Relaxed structures from a DFT study of these cases:
- Ge on Ga's site with added H near the interface of Si3N4 on the polar faces of GaN
- Ge on Ga's site near the interface of Si3N4 on the polar faces of GaN

They can include metastable forms and reference structures, such as a clean host or a free molecule. Learned potentials proposed many of the starting structures, and made any amorphous part.

A periodic cell (Ga74GeH22N146Si50, charge +1, net moment 1 μB), relaxed in HSE06:
293
Lattice="11.4786 0 0 -0.4415 11.4701 0 -0.2932 -0.2245 23.9293" pbc="T T T"
H 7.201 10.31 0.024
N 10.154 1.232 0.445
N 0.023 6.627 0.544
N 9.179 4.404 0.686
N 6.983 1.969 0.821
N 3.831 2.714 0.842
N 0.756 3.564 0.836
N 6.123 4.984 0.765
N 2.153 8.858 0.837
N 10.525 9.635 0.789
N 4.296 11.089 0.782
N 1.675 0.432 0.866
N 3.044 5.776 0.892
N 8.293 7.356 0.926
N 5.248 8.078 0.897
N 7.401 10.404 1.009
Ga 8.73 2.501 1.242
Ga 10.122 7.836 1.34
Ga 9.214 10.973 1.303
Ga 6.515 0.275 1.448
Ga 3.367 0.902 1.45
Ga 0.392 1.682 1.356
Ga 5.68 3.177 1.406
Ga 10.945 4.873 1.411
Ga 4.743 6.261 1.413
Ga 1.77 7.03 1.365
Ga 0.827 10.181 1.385
Ga 2.572 4.081 1.465
Ga 7.837 5.559 1.45
Ga 6.983 8.614 1.55
Ga 3.903 9.339 1.491
N 0.338 1.744 3.339
N 8.78 2.508 3.267
N 10.952 4.832 3.336
N 10.086 7.842 3.311
N 9.197 10.94 3.293
N 6.509 0.199 3.402
N 3.456 0.949 3.408
N 5.634 3.263 3.37
N 2.552 4.002 3.412
N 7.857 5.547 3.375
N 4.797 6.318 3.388
N 1.675 7.093 3.356
N 3.888 9.366 3.414
N 0.795 10.123 3.366
N 6.979 8.611 3.458
Ga 6.994 2 3.944
Ga 10.507 9.646 3.948
Ga 1.663 0.453 3.973
Ga 10.072 1.243 3.973
Ga 3.882 2.735 4.025
Ga 0.786 3.51 3.993
Ga 9.195 4.269 3.971
Ga 6.082 5.03 4.012
Ga 3.006 5.807 3.974
Ga -0.067 6.598 4.004
Ga 8.325 7.331 3.996
Ga 2.102 8.862 4.016
Ga 7.427 10.427 3.984
Ga 5.205 8.084 4.052
Ga 4.321 11.158 4.051
N 10.07 1.231 5.944
N 6.984 1.99 5.923
N 9.194 4.276 5.928
N 2.994 5.81 5.949
N 8.308 7.34 5.946
N 10.495 9.645 5.924
N 7.416 10.413 5.943
N 1.66 0.454 5.964
N 3.876 2.743 5.981
N 0.787 3.51 5.955
N 6.088 5.033 5.958
N -0.085 6.581 5.961
N 5.193 8.098 5.992
N 2.099 8.88 5.978
N 4.314 11.16 5.999
Ga 7.856 5.544 6.547
Ga 10.069 7.862 6.534
Ga 9.173 10.923 6.533
Ga 6.528 0.216 6.581
Ga 3.421 0.967 6.615
Ga 0.357 1.735 6.613
Ga 8.736 2.497 6.571
Ga 5.649 3.244 6.582
Ga 2.554 4.028 6.596
Ga 10.957 4.786 6.581
Ga 4.757 6.298 6.594
Ga 1.693 7.09 6.595
Ga 6.97 8.624 6.556
Ga 3.865 9.376 6.613
Ga 0.775 10.151 6.582
N 6.519 0.202 8.547
N 8.739 2.49 8.531
N 5.643 3.234 8.537
N 10.968 4.803 8.539
N 7.857 5.556 8.486
N 4.762 6.287 8.545
N 1.694 7.109 8.547
N 10.069 7.925 8.51
N 6.96 8.626 8.506
N 9.184 10.89 8.515
N 3.407 0.957 8.575
N 0.363 1.728 8.594
N 2.553 4.027 8.559
N 3.842 9.366 8.56
N 0.692 10.128 8.619
Ga 9.185 4.3 9.125
Ga -0.06 6.596 9.135
Ga 8.268 7.335 9.107
Ga 5.193 8.079 9.136
Ge 10.43 9.654 9.122
Ga 10.069 1.24 9.184
Ga 6.969 1.983 9.186
Ga 3.873 2.755 9.21
Ga 0.815 3.52 9.244
Ga 6.1 5.013 9.155
Ga 2.991 5.805 9.211
Ga 7.374 10.392 9.177
Ga 4.291 11.147 9.181
Ga 1.676 0.457 9.305
Ga 2.102 8.866 9.272
N 9.197 4.344 11.048
N 8.291 7.332 11.013
N 10.148 9.642 10.991
N 10.049 1.23 11.121
N 6.125 4.978 11.105
N -0.062 6.648 11.051
N 5.246 8.029 11.069
N 7.331 10.396 11.137
N 4.255 11.102 11.117
N 6.987 1.967 11.155
N 3.899 2.791 11.162
N 0.818 3.529 11.237
N 2.984 5.822 11.159
N 2.176 8.866 11.225
N 1.744 0.472 11.259
H -0.444 9.946 11.432
Ga 6.427 0.179 11.727
Ga 8.769 2.576 11.695
Ga 10.963 4.868 11.658
Ga 7.845 5.597 11.728
Ga 4.785 6.243 11.72
Ga 10.023 7.811 11.702
Ga 6.983 8.57 11.703
Ga 5.663 3.224 11.784
Ga 1.671 7.092 11.846
Ga 3.977 9.273 11.765
Ga 3.505 1.019 11.855
Ga 0.347 1.704 11.861
Ga 2.595 4.067 11.935
Ga 8.972 11.052 11.85
Ga 1.227 10.213 12.319
H 3.716 1.12 13.437
H 0.187 1.535 13.399
N 8.972 2.954 13.541
N 6.112 0.021 13.566
N 10.826 5.217 13.589
N 8.118 5.778 13.632
N 5.054 6.072 13.607
N 10.014 7.837 13.595
N 7.011 8.27 13.591
N 2.963 4.283 13.808
N 1.419 7.189 13.765
N 4.127 8.633 13.761
N 9.035 -0.016 13.91
N 5.592 3.121 13.883
H 0.014 4.554 14.015
H 6.562 3.382 14.093
Si 9.186 4.575 14.082
H 4.325 9.568 14.147
N 1.845 9.867 14.142
Si 8.428 7.422 14.152
Si 5.542 7.574 14.211
Si -0.198 6.862 14.271
Si 4.568 4.634 14.375
H 9.347 10.956 14.43
H 0.48 2.659 14.464
Si 5.638 1.344 14.616
Si 2.481 8.307 14.555
Si 6.973 11.178 14.627
Si 8.87 1.722 14.71
N 0.578 3.404 15.155
N 7.299 1.372 15.288
Si 2.198 3.913 15.286
Si 0.99 10.597 15.345
N 1.559 0.81 15.537
N 9.232 4.31 15.742
N 10.747 10.616 15.691
N 4.695 0.478 15.927
N 10.139 1.821 15.891
N 3.399 2.75 15.854
N 5.738 7.632 15.921
N 8.502 7.869 15.853
N 6.612 10.173 15.931
N -0.375 6.793 16.015
N 4.718 4.839 16.102
Si 10.644 3.448 16.175
N 2.855 7.994 16.229
Si -0.07 0.785 16.286
Si 3.058 1.191 16.301
H 9.063 5.087 16.366
N 1.964 5.253 16.416
Si 7.07 8.59 16.448
Si 9.826 7.584 16.909
Si 4.434 7.911 16.939
Si 5.301 10.865 16.936
Si 4.556 3.349 17.003
N 1.336 10.025 16.973
H 6.444 2.065 17.091
Si 3.459 5.401 17.221
Si 0.506 5.748 17.163
Si -0.329 10.188 17.33
N 4.287 9.567 17.54
N 11.084 4.209 17.616
Si 2.56 9.141 17.646
N 5.71 2.363 17.737
H 6.83 6.045 17.846
N 2.619 1.361 17.94
N -0.131 0.311 18.007
N 10.321 8.908 17.952
N 9.418 6.426 18.093
N 4.108 6.684 18.132
N 6.865 0.121 18.186
N 3.515 4.006 18.216
N 7.107 8.767 18.161
H 2.086 0.612 18.351
N 0.621 6.744 18.596
H 8.734 2.144 18.727
Si 7.947 5.987 18.803
Si 7.386 10.36 18.891
Si 2.696 2.731 18.953
N 9.667 2.205 19.12
Si 10.077 3.886 19.056
Si 5.916 1.275 19.167
N 8.372 4.423 19.348
Si 10.38 0.681 19.424
Si 10.585 6.509 19.382
N 2.147 8.825 19.365
N 8.995 10.668 19.506
Si 6.519 8.12 19.728
Si 10.122 9.291 19.651
Si 4.299 6.266 19.849
N 4.995 -0.076 19.963
N 1.322 3.025 19.977
Si 1.621 7.252 19.955
N 3.843 2.283 20.125
N 10.949 4.973 20.08
N 5.446 4.893 20.198
N 2.582 5.85 20.285
N 7.513 6.853 20.252
N 9.91 7.767 20.326
N 4.916 7.92 20.29
N 6.655 9.749 20.325
N 6.42 2.473 20.38
Si 7.124 4.045 20.446
N 2.156 0.311 20.51
Si 1.142 4.65 20.622
N -0.007 9.883 20.592
Si 1.738 10.054 20.589
Si 3.789 0.724 20.807
Si 4.916 3.352 20.773
Si 4.799 9.732 20.813
N 11.005 0.93 21.142
Si 1.146 1.593 21.057
H -0.363 10.699 21.103
Si 8.703 7.365 21.475
H 0.164 8.214 21.506
N 0.706 7.353 21.559
N 3.157 9.883 21.682
Si 7.277 10.086 21.922
N 8.381 0.274 22.149
N 7.368 4.302 22.183
N 0.78 4.822 22.329
N 8.212 8.734 22.33
N 4.522 3.627 22.424
N 9.551 6.018 22.364
N 5.546 10.146 22.412
H 7.572 0.822 22.455
N 4.083 0.935 22.482
Si 9.814 1.254 22.501
N 1.68 2.294 22.545
N 10.124 3.027 22.526
H 5.492 6.119 22.568
Si -0.164 6.225 22.645
Si 8.973 4.391 22.84
Si 5.787 4.721 22.941
Si 3.429 2.401 23.049
Si 0.381 3.345 23.042
Si 4.063 10.826 22.96
H 1.918 8.633 23.746
H 10.159 9.391 23.699
H 7.95 7.292 23.846
H 4.99 7.906 23.808

A periodic cell (Ga74GeH22N146Si50), relaxed in HSE06:
293
Lattice="11.4786 0 0 -0.4415 11.4701 0 -0.2932 -0.2245 23.9293" pbc="T T T"
H 7.24 10.296 0.025
N 10.163 1.232 0.445
N 0.033 6.63 0.539
N 9.187 4.406 0.687
N 6.997 1.967 0.817
N 3.843 2.714 0.838
N 0.765 3.568 0.836
N 6.136 4.98 0.765
N 2.171 8.857 0.836
N 10.541 9.636 0.789
N 4.307 11.088 0.776
N 1.689 0.434 0.86
N 3.061 5.777 0.884
N 8.31 7.356 0.93
N 5.271 8.077 0.9
N 7.418 10.401 1.011
Ga 8.742 2.502 1.254
Ga 10.138 7.84 1.35
Ga 9.232 10.973 1.315
Ga 6.532 0.272 1.45
Ga 0.406 1.683 1.36
Ga 5.694 3.174 1.413
Ga 10.954 4.878 1.417
Ga 4.758 6.261 1.419
Ga 1.783 7.028 1.366
Ga 0.845 10.183 1.39
Ga 3.38 0.902 1.453
Ga 2.587 4.083 1.466
Ga 7.85 5.562 1.463
Ga 3.923 9.338 1.492
Ga 7.005 8.612 1.565
N 0.357 1.748 3.337
N 8.799 2.511 3.271
N 10.969 4.841 3.34
N 10.11 7.849 3.312
N 9.22 10.942 3.295
N 6.533 0.199 3.402
N 3.48 0.95 3.404
N 5.657 3.264 3.374
N 2.575 4.001 3.408
N 7.881 5.555 3.386
N 4.821 6.317 3.389
N 1.692 7.087 3.353
N 3.919 9.366 3.41
N 0.821 10.124 3.362
N 7.01 8.61 3.469
Ga 1.686 0.456 3.979
Ga 10.093 1.242 3.987
Ga 7.016 1.999 3.96
Ga 3.905 2.734 4.033
Ga 0.806 3.519 3.994
Ga 9.215 4.271 3.987
Ga 6.109 5.032 4.027
Ga 3.029 5.806 3.98
Ga -0.051 6.609 4.026
Ga 8.362 7.338 4.029
Ga 2.132 8.858 4.011
Ga 10.533 9.649 3.963
Ga 7.454 10.429 4.001
Ga 5.235 8.083 4.059
Ga 4.345 11.16 4.059
N 10.092 1.227 5.949
N 7.012 1.99 5.934
N 0.811 3.53 5.945
N 9.22 4.279 5.939
N 3.028 5.805 5.946
N 10.532 9.658 5.919
N 1.689 0.461 5.953
N 3.905 2.741 5.984
N 6.125 5.036 5.97
N -0.069 6.603 5.979
N 8.362 7.355 5.977
N 5.233 8.094 5.993
N 2.147 8.866 5.955
N 7.445 10.414 5.95
N 4.341 11.162 6.003
Ga 6.558 0.213 6.599
Ga 3.44 0.965 6.633
Ga 0.382 1.748 6.607
Ga 8.768 2.494 6.595
Ga 5.678 3.244 6.597
Ga 2.581 4.025 6.6
Ga 10.981 4.803 6.597
Ga 7.895 5.56 6.574
Ga 4.789 6.299 6.602
Ga 1.721 7.084 6.595
Ga 10.116 7.914 6.632
Ga 7.007 8.626 6.579
Ga 3.903 9.37 6.611
Ga 0.823 10.141 6.576
Ga 9.209 10.912 6.575
N 8.77 2.49 8.548
N 5.671 3.236 8.55
N 10.988 4.832 8.548
N 7.901 5.586 8.511
N 4.795 6.285 8.549
N 1.729 7.073 8.538
N 6.994 8.619 8.523
N 0.85 10.085 8.536
N 9.179 10.879 8.531
N 6.541 0.196 8.564
N 3.422 0.955 8.591
N 0.394 1.786 8.556
N 2.588 4.02 8.558
N 10.144 8.037 8.613
N 3.904 9.352 8.553
Ga 9.212 4.3 9.135
Ga 8.356 7.384 9.136
Ga 5.239 8.073 9.146
Ga 10.123 1.214 9.212
Ga 7.001 1.978 9.193
Ga 3.894 2.74 9.219
Ga 0.835 3.542 9.23
Ga 6.14 5.02 9.16
Ga 3.024 5.79 9.205
Ga -0.05 6.642 9.154
Ga 2.16 8.83 9.217
Ga 7.419 10.385 9.185
Ga 4.307 11.143 9.181
Ga 1.647 0.437 9.305
Ge 10.609 9.891 9.353
H -0.486 11.373 9.938
N 8.336 7.361 11.046
N 9.197 4.335 11.06
N 6.141 4.978 11.11
N -0.055 6.614 11.07
N 5.248 8.039 11.084
N 4.286 11.082 11.12
N 10.037 1.253 11.163
N 6.985 1.955 11.161
N 3.899 2.753 11.179
N 0.83 3.517 11.232
N 3.007 5.796 11.151
N 2.147 8.823 11.178
N 7.435 10.382 11.156
N 1.756 0.426 11.324
N 10.535 9.663 11.341
Ga 6.484 0.147 11.717
Ga 8.758 2.567 11.713
Ga 10.962 4.848 11.659
Ga 7.867 5.61 11.723
Ga 4.799 6.242 11.713
Ga 6.999 8.577 11.715
Ga 5.667 3.216 11.781
Ga 1.676 7.041 11.825
Ga 10.08 7.841 11.75
Ga 3.935 9.271 11.755
Ga 3.521 0.964 11.874
Ga 0.349 1.703 11.855
Ga 2.602 4.045 11.926
Ga 9.118 11.002 11.885
Ga 0.947 10.095 12.03
H 0.192 1.532 13.4
N 6.11 -0.03 13.546
H 3.88 1.151 13.474
N 8.932 2.947 13.564
N 10.796 5.182 13.595
N 8.081 5.761 13.639
N 5.012 6.083 13.608
N 9.991 7.794 13.646
N 6.98 8.262 13.603
N 1.396 7.119 13.747
N 4.054 8.661 13.748
N 2.947 4.261 13.805
N 9.024 -0.015 13.945
N 5.579 3.126 13.868
H -0.019 4.518 14.018
N 1.566 9.8 13.969
H 6.546 3.372 14.101
Si 9.151 4.563 14.09
H 4.264 9.595 14.131
Si 8.395 7.398 14.162
Si 5.492 7.59 14.201
Si -0.222 6.817 14.275
Si 4.552 4.628 14.361
Si 5.565 1.307 14.55
H 0.451 2.645 14.471
Si 2.382 8.322 14.49
H 9.32 10.966 14.499
Si 6.954 11.169 14.628
Si 8.824 1.709 14.721
N 0.554 3.385 15.169
N 7.239 1.36 15.273
Si 2.177 3.897 15.278
Si 0.897 10.586 15.263
N 1.522 0.793 15.511
N 10.674 10.636 15.683
N 3.367 2.726 15.85
N 9.207 4.319 15.756
N 4.649 0.441 15.902
N 10.095 1.826 15.912
N 5.691 7.634 15.911
N 8.465 7.842 15.867
N 6.588 10.161 15.933
N -0.391 6.772 16.023
N 4.7 4.816 16.092
Si 10.613 3.449 16.18
N 2.803 8.03 16.178
Si -0.101 0.796 16.283
Si 3.021 1.164 16.285
H 9.052 5.105 16.371
N 1.949 5.242 16.41
Si 7.034 8.576 16.444
Si 9.805 7.571 16.904
Si 4.376 7.917 16.907
N 1.288 10.018 16.901
Si 5.27 10.855 16.919
Si 4.532 3.325 16.984
H 6.399 2.022 17.054
Si 3.445 5.38 17.208
Si 0.492 5.737 17.162
Si -0.364 10.19 17.304
N 4.246 9.565 17.529
N 11.068 4.202 17.62
Si 2.512 9.154 17.603
N 5.683 2.333 17.715
N 2.588 1.345 17.93
H 6.812 6.044 17.851
N 10.304 8.904 17.941
N -0.145 0.306 18.005
N 9.402 6.422 18.098
N 4.063 6.686 18.105
N 6.845 0.108 18.175
N 3.501 3.99 18.207
N 7.084 8.757 18.157
H 2.038 0.608 18.341
N 0.605 6.737 18.592
H 8.738 2.136 18.689
Si 7.931 5.984 18.805
Si 2.676 2.718 18.943
Si 7.368 10.351 18.879
N 9.652 2.201 19.126
Si 10.064 3.882 19.057
Si 5.904 1.266 19.151
N 8.358 4.419 19.346
N 2.111 8.837 19.336
Si 10.367 0.677 19.423
Si 10.57 6.505 19.381
N 8.979 10.664 19.5
Si 10.109 9.289 19.64
Si 6.504 8.116 19.722
Si 4.278 6.268 19.826
Si 1.605 7.257 19.939
N 4.981 -0.076 19.956
N 1.305 3.023 19.971
N 3.818 2.283 20.125
N 10.934 4.97 20.082
N 5.429 4.895 20.18
N 2.566 5.852 20.273
N 7.5 6.852 20.255
N 9.898 7.767 20.322
N 4.897 7.917 20.272
N 6.642 9.745 20.319
N 6.399 2.472 20.362
Si 7.112 4.037 20.441
N 2.142 0.312 20.508
Si 1.129 4.651 20.615
N -0.024 9.883 20.587
Si 1.721 10.056 20.577
Si 3.776 0.722 20.802
Si 4.899 3.355 20.758
Si 4.786 9.733 20.802
N 10.994 0.928 21.141
Si 1.135 1.594 21.056
H -0.381 10.695 21.103
N 0.698 7.355 21.55
Si 8.693 7.366 21.473
H 0.153 8.215 21.499
N 3.144 9.881 21.669
Si 7.266 10.086 21.916
N 8.374 0.272 22.154
N 7.366 4.293 22.177
N 0.776 4.824 22.324
N 8.202 8.736 22.324
N 4.522 3.625 22.416
N 9.546 6.02 22.363
N 5.534 10.141 22.401
H 7.571 0.815 22.488
N 4.076 0.931 22.477
Si 9.811 1.252 22.506
N 1.678 2.297 22.54
N 10.124 3.027 22.527
H 5.493 6.109 22.565
Si -0.166 6.228 22.644
Si 8.972 4.39 22.84
Si 5.79 4.713 22.942
Si 3.43 2.399 23.046
Si 0.382 3.348 23.044
Si 4.057 10.822 22.956
H 1.934 8.631 23.746
H 10.178 9.394 23.7
H 5.02 7.905 23.812
H 7.964 7.289 23.85
